Calculated properties

1. Ge (P63/mmc), (0001) surface, 7.4 Å film: LDA (VWN) density of electronic states g(E) within roughly 0.2 eV on either side of the Fermi level 0.485 states/eV per atom
2. alpha-Ga₂O₃: DFT (LDA) calculated energy band gap 2.3 eV; vs measured: band gap = 5.1 eV (α, corundum)